DFT results

Formula; Functional; Remark; Result; expt.
Ni₂Si(100) (Pnma) on an Y₂SiO₅(20-1) (C2/c) substrate; r2SCAN+rVV10; this method failed a lab check: work of separation; work of separation 1.16 J/m²; -
MoSi₂(110) (I4/mmm) on a CoPt(101) (P4/mmm) substrate; r2SCAN+rVV10; -; "work of separation 4.17 J/m²; shortest distance across 2.44 Å; contact potential -0.948 eV"; -
Re(0001) on Nb2C(0001) (anti-CdI2 structure); r2SCAN+rVV10; -; "work of separation 5.50 J/m²; work of adhesion (at most twice the metal's surface energy) 5.50 J/m²; contact angle 44.5 degrees; spacing 2.37 Å"; -
InGaAs₂(100) (P-4m2) [zincblende (110)]/Bi₂Sn₂O₇(110) (Fd-3m) heterostructure; r2SCAN+rVV10 with HSE06 band edges; -; "valence offset (film less substrate) 1.78 eV; conduction offset (film less substrate) -1.17 eV"; -
ZrB₁₂(100) (Fm-3m) on a Cs₂Se₃(010) (Cmc2₁) substrate; r2SCAN+rVV10; this method failed a lab check: work of separation; work of separation 0.743 J/m²; -
Ta₂GaC(0001) (P6₃/mmc) on an Au(111) (Fm-3m) substrate; r2SCAN+rVV10; -; "work of separation 4.12 J/m²; shortest distance across 2.67 Å; contact potential -0.0693 eV"; -
Fm-3m Au(110) on Fm-3m HfO2(110); r2SCAN+rVV10; this method failed a lab check: work of separation; work of separation 1.04 J/m²; -
KHgF₃(110) (Pm-3m)/MoTe₂(0001) (P6₃/mmc) heterostructure; r2SCAN+rVV10 with HSE06 band edges; -; "valence offset (film less substrate) -1.62 eV; conduction offset (film less substrate) -0.666 eV"; -
LuNbO₄(110) (C2/c)/Ca₄As₂O(001) (I4/mmm) heterostructure; r2SCAN+rVV10 with HSE06 band edges; -; "valence offset (film less substrate) -4.00 eV; conduction offset (film less substrate) -0.656 eV"; -
HfS₂(0001) (P-3m1)/Ag₂BaGeS₄(110) (I-42m) heterostructure; r2SCAN+rVV10 with HSE06 band edges; -; "valence offset (film less substrate) -1.27 eV; conduction offset (film less substrate) -1.06 eV"; -
ZnSe/Ge on GaAs0.6875P0.3125(110); HSE06 + spin-orbit coupling; this method failed a lab check: barrier for electrons; electron barrier from the first layer into the second -0.138 eV; the interface of Ge with ZnSe: conduction band offset = 0.51 eV (ZnSe's edge is the higher, average of several measurements, amorphous and crystalline Ge, photoemission)
Fm-3m Cu(100) on Pnma Sr2Ge(100), fit 3; r2SCAN+rVV10 with HSE06 band edges; this method failed a lab check: a barrier's change between two metals on one substrate; "electron barrier 0.215 eV; hole barrier 0.568 eV"; -